Calculated properties

BaAgAu2In (space group I-4m2) was studied in r2SCAN meta-GGA, where its average QTAIM charge of Ba equals 1.35 e, its average QTAIM charge of Ag equals -0.10 e, its average QTAIM charge of Au equals -0.85 e and its average QTAIM charge of In equals 0.45 e.
Ni5CuSi3 (space group P63/mcm, #193) was studied in r2SCAN meta-GGA, where its 400–700 nm absorption cross section per volume of a sphere in water in the small-particle limit equals 20 μm²/μm³ and its 700–1350 nm absorption cross section per volume of a sphere in water in the small-particle limit equals 7.6 μm²/μm³.
Within r2SCAN meta-GGA, Mg3Ni2Ga9 (space group Immm) is found to have a bandwidth of hyperbolic dispersion of 0.00 eV and a mean imaginary part of the interband dielectric function from 800 to 2500 nm of 46.
α-NaFeO2-type SrHfN2 (space group R-3m, #166) was studied in r2SCAN meta-GGA, where its energy separation between the two highest valence bands equals 0.00 eV.
Within r²SCAN+rVV10, AuSbSe (space group Cm, #8) is found to have an EFG tensor eigenvalue Vzz for Sb of 22.0 ×10²¹ V/m², an electric field gradient asymmetry η at the antimony nucleus of 0.00, a Sb NQCC (absolute value) of 289 MHz, a position of the highest-frequency peak in the antimony NQR spectrum of 86.6 MHz, an EFG tensor eigenvalue Vzz for Se of 11.7 ×10²¹ V/m² and an electric field gradient asymmetry η at the selenium nucleus of 0.53.
Within r²SCAN+rVV10 shifted to the HSE06 gap, C18H20N2O14S2 (space group P-1, #2) is found to have a refractive index extrapolated to infinite wavelength of 1.74, a high-frequency dielectric constant of 3.03, a refractive index at 589 nm of 1.79, a Δn(λ → ∞) of 0.234, a birefringence at a wavelength of 589 nm of 0.264 and an energy at which direct absorption first reaches 1 per micrometre of 3.73 eV.
Within r2SCAN meta-GGA, Mg3As2 (space group R-3c, #167) is found to have an As NQCC (absolute value) of 7.62 MHz and a position of the highest-frequency peak in the arsenic NQR spectrum of 3.81 MHz.
Mo5Si3 (space group P63/mcm) was studied in r2SCAN meta-GGA, where its CIELAB lightness L* equals 77, its CIE a* equals 1, its CIE b* equals 1 and its C* value in CIELAB color space equals 1.
La4AuAl12 (space group Im-3m, #229) was studied in r2SCAN meta-GGA, where its unscreened Drude plasma frequency ħω_p equals 3.54 eV, its lowest-energy plasmon equals 13.66 eV, its plasmonic FOM (−Re ε/Im ε) at 633 nm equals 0.15, its fraction of incident sunlight absorbed by an opaque specimen equals 35 %, its visible light transmittance of a 10 nm film equals 15 % and its mean imaginary part of the interband dielectric function from 800 to 2500 nm equals 44.
Hf4AlAs (space group I422) was studied in r2SCAN meta-GGA, where its reflectance at a wavelength of 450 nm equals 46 %, its reflectance at a wavelength of 550 nm equals 49 %, its reflectance at a wavelength of 633 nm equals 48 % and its reflectance at a wavelength of 650 nm equals 48 %.
Sr4SbS2 (space group Cmcm, #63) was studied in r²SCAN+rVV10 shifted to the HSE06 gap, where its computed absorption onset energy minus bandgap equals 0.24 eV, its energy at which direct absorption first reaches 10 per micrometre equals 1.34 eV, its absorption coefficient at 589 nm from direct transitions equals 9.2 per μm and its ideal solar cell efficiency for a 0.5 μm thick absorber with direct absorption only equals 19.0 %.
Ba2AgP (space group R-3m, #166) was studied in r²SCAN+rVV10 shifted to the HSE06 gap, where its n(E ⊥ c) at 589 nm equals 4.07 and its c-axis refractive index at 589 nm equals 4.31.
V2Ga3Al4 (space group C2/m, #12) was studied in r2SCAN meta-GGA, where its occupation n_3d per V atom equals 4.1, its centroid of the occupied V 3d PDOS (EF = 0) equals -1.55 eV, its occupation n_4s per Ga atom equals 1.1, its centroid of the occupied Ga 4s PDOS (EF = 0) equals -6.69 eV, its occupation n_4p per Ga atom equals 2.2 and its centroid of the occupied Ga 4p PDOS (EF = 0) equals -4.35 eV.
Within r²SCAN+rVV10, Rb3ThPu2Te6 (space group C2/m, #12) is found to have an EFG tensor eigenvalue Vzz for Th of 3.52 ×10²¹ V/m², an electric field gradient asymmetry η at the thorium nucleus of 0.20, a Th NQCC (absolute value) of 265 MHz and a position of the highest-frequency peak in the thorium NQR spectrum of 78.8 MHz.
AgTiO(AsO4) (space group C2/c, #15) was studied in r2SCAN meta-GGA, where its bulk modulus B equals 109 GPa.
Within r2SCAN meta-GGA, Sc2Ir2Ga (space group Immm, #71) is found to have a CIELAB lightness L* of 71, a CIE a* of 5, a CIE b* of -2 and a C* value in CIELAB color space of 5.
Within r²SCAN+U, Sr2V3O9 (space group P21/c) is found to have a DOS effective mass md* of the conduction band of 4.9 m₀, a Nc at 300 K of 2.7e+20 cm^-3, a separation between the lowest conduction band and the next one of the same spin of 0.00 eV, a mdh* of 17 m₀, a hole effective density of states (Nv) at 300 K of 1.8e+21 cm^-3 and a ΔE to next VB (same spin) of 0.00 eV.
Ba3Cu2Al9 (space group Immm, #71) was studied in r2SCAN meta-GGA, where its mean Ba Bader volume equals 28.7 Å³, its mean Cu Bader volume equals 24.2 Å³ and its mean Al Bader volume equals 21.5 Å³.
Within r2SCAN meta-GGA, Nb3GeB (space group Cmcm, #63) is found to have a reflectance at a wavelength of 450 nm of 47 %, a reflectance at a wavelength of 550 nm of 49 %, a reflectance at a wavelength of 633 nm of 52 % and a reflectance at a wavelength of 650 nm of 53 %.
Within r2SCAN meta-GGA, FeCo7Ir2 (space group P-1, #2) is found to have a Fe-site μ_spin magnitude (incl. SOC) of 3.03 Bohr magnetons, a Co-site μ_spin magnitude (incl. SOC) of 1.99 Bohr magnetons, an Ir-site μ_spin magnitude (incl. SOC) of 0.67 Bohr magnetons and a total spin magnetization with SOC of 17.45 μB per formula unit.
Na5H7Se4O18 (space group P-1, #2) was studied in r2SCAN meta-GGA, where its formation energy relative to the convex hull equals 0.0 meV atom⁻¹, its E_coh equals 3.64 eV atom⁻¹ and its volumetric mass density equals 3.02 g/cm^3.
La5Y3S8 (space group R-3m, #166) was studied in r2SCAN meta-GGA, where its average QTAIM charge of La equals 1.52 e, its average QTAIM charge of Y equals 1.81 e and its average QTAIM charge of S equals -1.63 e.
Within r²SCAN+rVV10, Y2CI2 (space group P-3m1) is found to have a C11 of 121 GPa, a C12 of 33.6 GPa, a C13 of 9.5 GPa, a C33 of 46.3 GPa, a C44 of 9.9 GPa and a C14 of 0.8 GPa.
Within r2SCAN meta-GGA, the 193Ir Mössbauer spectrum of ScHf3Ir2 (space group Pmc21) is found to have a ⟨δ⟩ relative to Ir metal of 2.45 mm/s.